Calculated properties

We ran TASK on interstitial O near the interface of amorphous Al2O3 on amorphous InGaZnO4 (2.3 Å into the amorphous Al2O3 from interface 1, bonded to 1 Al + 1 In + 1 O at charge +1, bonded to 2 Al + 1 In at charge -2) (remark: one site in one model; one charge is only metastable; the glass itself may hold the carrier; includes a wider rearrangement of the stack; not converged with the cell's size; the same calculation in HSE06 missed its lab check) and found that its (+1/0) charge transition level above the VBM of amorphous InGaZnO₄ is 0.06 eV.
We ran r²SCAN+rVV10//rev-vdW-DF2 on the surface reaction NH₃* + O* ⟶ NH₂* + OH* on the W(110) slab (remark: the same calculation in rev-vdW-DF2 missed its lab check; a lower minimum lies just before the saddle) and found that its activation barrier from reactants adsorbed at infinite separation is 1.01 eV.
When AlH(CH3)Cl adsorbed on Al-terminated RuAl(100) is calculated with detailed balance with unit sticking on optB88-vdW//rev-vdW-DF2 (remark: the same calculation in rev-vdW-DF2 missed its lab check on binding energies), the log10(kd/s⁻¹) for desorption at 200 °C is -5.5, the log10(kd/s⁻¹) for desorption at 300 °C is -1.4 and the log10(kd/s⁻¹) for desorption at 400 °C is 1.4.
When Pt on Si's site in diamond cubic Si [Fd-3m] (charge -1, spin 1/2, about C1 symmetry, nucleus: Si with 1 Pt at 2.32 Å and 3 Si at 2.34 to 2.40 Å, 2.32 Å from the atom with the most spin) is calculated with PBEsol on HSE06 geometries (remark: not the lowest state that a search found; the ground state is unsure), the local spin population from Voronoi analysis is 0.079 electrons.
When a magnesium dopant on an indium site in bixbyite In₂O₃ [Ia3̄] (charge 0, spin 1/2, on the In site with 6 O at a mean 2.19 Å, about C2 symmetry, nucleus: O with 1 Mg at 2.09 Å and 3 In at 2.22 to 2.49 Å, with the most spin, mean of 2 alike) is calculated with DFT-HSE06 (remark: a lower, rearranged state exists), the ¹⁷O HFC principal value Aii (lowest in magnitude) is 16.5 MHz, the ¹⁷O A-tensor eigenvalue of intermediate magnitude is 17.9 MHz, the ¹⁷O A-tensor eigenvalue of largest magnitude is -202 MHz and the core-polarisation term of the isotropic ¹⁷O HFCC is 64.1 MHz.
When the reaction Ru(Me-amd)2(CO)2* → Ru(Me-amd)(CO)2* + Me-amd* on Ru(10-11) (Me-amd: N,N'-dimethylacetamidinate) is calculated with harmonic transition-state theory on optB88-vdW//rev-vdW-DF2 (remark: the same calculation in rev-vdW-DF2 missed its lab check on barriers; a lower path, on which other bonds change too, may exist), the log10 of the forward rate coefficient in s⁻¹ at 200 °C is 11.0, the log10 of the forward rate coefficient in s⁻¹ at 300 °C is 11.4, the log10 of the forward rate coefficient in s⁻¹ at 400 °C is 11.7, the log10 of the reverse rate constant in s⁻¹ at 300 °C, per site at unit coverages is 1.0 and the log10 of the reaction probability per gas-surface collision at 300 °C is 0.0.
We ran ωB97M-V//PBE0-D3(BJ) on the gas-phase reaction Ta(tBu)F4 → TaF4 + tBu and found that its DH_298 (bond dissociation enthalpy) is 247.6 kJ mol⁻¹, its Gibbs free energy of reaction at 298 K and 1 bar is 191 kJ mol⁻¹, its Gibbs free energy of reaction at 500 K and 1 bar is 151 kJ mol⁻¹ and its Gibbs free energy of reaction at 700 K and 1 bar is 112 kJ mol⁻¹.
We ran optB88-vdW//rev-vdW-DF2 on the (201) facet of PtSi [Pnma] (outer planes as cut: Si/Pt/Pt/Si at depths of 0.0/0.1/1.1/1.2 Å, axes: 5.7 × 3.6 × 6.0 Å) (remark: not checked against measurements) and found that its γ_surf is 1.51 J/m².
When HCO(ads) → CH(ads) + O(ads) on Si-terminated tetragonal MoSi₂(112) is calculated with rev-vdW-DF2 (remark: this method missed its lab check), the energy barrier for the surface reaction from the adsorbed initial state is 0.86 eV.
When Al segregant at the Ta-terminated Cu(111)/WC-type TaN(0001) coincidence interface (substitutional solute on the Cu sublattice at 1.1 Å from the interfacial plane, 0.66 nm² per solute, 4:3 supercell matching, rotation 30°, in-plane strain in TaN of -0.6% and -0.6%) is calculated with DFT-r2SCAN (remark: not checked against measurements; an idealized interface, with no sites tried inside the TaN), the impurity segregation energy with respect to the substitutional position in bulk Cu (negative = attractive) is -0.18 eV.
We ran HSE06 (partly with r²SCAN force constants) + T-matrix and Boltzmann transport on Zn on C's site in 4H-SiC [P63mc] (4H polytype, hexagonal (h) C site, charge +1, 3 unpaired electrons, no free-carrier scattering, 1e20 defects/cm³, averaged over directions) (remark: the same calculation in r2SCAN missed its lab check on dopants that give free carriers; the defect's scattering is probably a little low; leaves out scattering by the defect's spin or reorientation; from a small supercell, whose images affect the defect strongly) and found that its loss of lattice thermal conductivity (LTC) at room temperature is 63 % and its 300 K thermal resistivity rise due to defects is 3.6 m K/kW.
We ran ωB97M-V//PBE0-D3(BJ) on the gas-phase reaction ZrCl4(C2H4) → ZrCl4 + C2H4 (remark: not checked against measurements) and found that its DH_298 (bond dissociation enthalpy) is 21.0 kJ mol⁻¹, its Gibbs free energy of reaction at 298 K and 1 bar is -16 kJ mol⁻¹, its Gibbs free energy of reaction at 500 K and 1 bar is -43 kJ mol⁻¹ and its Gibbs free energy of reaction at 700 K and 1 bar is -68 kJ mol⁻¹.
When dissociation of adsorbed CH₂C into adsorbed CHC and an adsorbed H atom on Al-terminated γ-TiAl(110) is calculated with rev-vdW-DF2 (remark: not checked against measurements), the energy of reaction with all species adsorbed separately is -0.52 eV.
When one Rh adatom on Rh(111) with substitutional Cu at x = 0.25 in the first atomic layer is calculated with RPBE (remark: not checked against measurements; the added element's arrangement is assumed), the hopping diffusion barrier E_hop along the lowest-barrier direction is 0.365 eV.
We ran DFT-r2SCAN on a Ga atom (bonded to 5 O at 1.88 to 1.96 Å) in InGaZnO₄ (amorphous) (pristine structure from quench run 1) (remark: such values missed their lab check; a learned potential made the glass) and found that its ⁷¹Ga quadrupole coupling C_Q (eQV_zz/h) is 19.7 MHz and its asymmetry ηQ of the quadrupole coupling tensor is 0.32.
When an O atom (bonded to 3 Ga; 3.95 Å from the defect) at interstitial H (charge -1; as H on metal; nearest metals Ga at 1.5 Å, Ga at 1.9 Å, Ga at 2.9 Å, Ga at 3.2 Å and Ga at 3.3 Å) in Ga₂O₃ (amorphous) is calculated with DFT-r2SCAN (remark: such values missed their lab check; a learned potential made the glass; usually not the lowest form at this charge), the nuclear quadrupole coupling constant C_Q of ¹⁷O is 5.93 MHz and the asymmetry ηQ of the quadrupole coupling tensor is 0.38.
When a short-circuited Pt(001)/PbTiO₃(001)/Pt(001) capacitor with a tetragonal P4mm film (17 cation planes thick, ending in TiO2, fcc Pt strained to fit the film, abrupt single-domain model, with Nb in place of all the outermost cations at its top interface, polarized away from the top interface) is calculated with LDA on r²SCAN+rVV10 geometries (remark: not checked against measurements; a band edge may be pinned at the Fermi level), the out-of-plane internal field E_int in the film (positive if parallel to the polarization) is 0.3 MV/cm.
When the etch step (*Si)2(*SiCl)GeCl + HCl(g) → (*Si)2GeCl2 + *SiHCl (HCl breaking the Ge-Si dimer bond) on Si0.5Ge0.5(100)-(2×1), with one Cl on each dimer atom (at a site where one Ge atom starts bonded to Cl at 2.16, Si at 2.40, Si at 2.41, Si at 2.46 Å, 1.22 nm² cell) is calculated with r²SCAN+rVV10 (remark: one random arrangement of the alloy), the r(Ge-Cl) at the TS, bond formed is 3.18 Å, the r(Si-H) at the TS, bond formed is 1.71 Å, the Cl-H separation at the saddle point (bond broken in the reaction) is 1.85 Å, the Ge-Si separation at the saddle point (bond broken in the reaction) is 3.04 Å and the lower limit of the imaginary vibrational frequency at the transition state is 708 cm⁻¹.
When the etch step (*F)3(*O)2(*OH)HfF → the surface without it + HfF4(g) (HfF4 leaving; once the site has reacted with 4 HF) on bare amorphous HfO2 (1.19 nm² cell) is calculated with RPBE//r²SCAN+rVV10 (remark: not checked against measurements; one patch of a glass that a learned potential made), the energy of reaction with the products at infinite separation is 1.19 eV.
We ran ωB97M-V/SMD//B3LYP-D4 on the third transition state in the aqueous cleavage of the B-O bond of B(OH)2-OSi(OH)3 (a cluster model of borosilicate glass) by HF with acetic acid (3 further explicit waters, etchant at 1 mol/L, its parts already together, associative path; at this point: 2 H transfers) and found that its Wiberg bond index (WBI) for the B-O bond to the departing group is 0.61, its q_IAO(central B) is 0.97 e and its intrinsic atomic orbital (IAO) charge of the departing oxygen is -0.81 e.
When substitutional rhenium in Nb [Im3̄m] is calculated with r²SCAN + defect scattering theory, the Δρ0/c in the dilute limit is 1.04 μΩ cm per at.%.
When gaseous HfClBr (name: bromochlorohafnium) is calculated with binary-encounter-Bethe (BEB) theory on Hartree-Fock orbitals with an ωB97M-V threshold (remark: not checked against measurements; Hartree-Fock's electronic state may differ from DFT's; spin-contaminated), the total electron impact ionisation cross-section at 70 eV is 11.8 Å², the total electron impact ionisation cross-section at 100 eV is 11.1 Å², the total electron impact ionisation cross-section at 200 eV is 8.38 Å², the total electron impact ionisation cross-section at 500 eV is 4.75 Å² and the total electron impact ionisation cross-section at 1000 eV is 2.84 Å².
When a pair of neutral He and Re atoms in vacuum (ΔE = E_pair − ΣE_atom, lowest electronic state identified) is calculated with scalar-relativistic Hartree-Fock (remark: not checked against measurements; lacks spin-orbit coupling, which matters here), the interaction potential at an internuclear distance of 0.6 Å is 145.9 eV, the interaction potential at an internuclear distance of 0.7 Å is 87.43 eV, the interaction potential at an internuclear distance of 0.8 Å is 54.59 eV, the interaction potential at an internuclear distance of 0.9 Å is 34.96 eV, the interaction potential at an internuclear distance of 1 Å is 22.78 eV and the interaction potential at an internuclear distance of 1.1 Å is 15.15 eV.
We ran PBEsol ΔSCF on HSE06+D3(BJ) geometries on an O atom (bonded to 2 Hf at 1.98 to 2.00 Å with an angle of 103°; 0.0 Å from the defect's centre; 1.6 Å into the amorphous HfO2 from the interface) at an O dangling bond (backed by two Hf) (charge -1; 1.6 Å into the amorphous HfO2 from the interface) in a stack of amorphous HfO2 on monolayer WSe2 (remark: atoms' shifts narrowly missed their lab check; one small model of the interface) and found that its O 1s CLS vs. the same atom with the defect absent is -2.60 eV, its contribution of initial-state effects to the oxygen 1s XPS shift compared with the same atom without the defect is -1.81 eV and its O 1s chemical shift due to final-state effects, relative to the same atom in the defect-free system is -0.79 eV.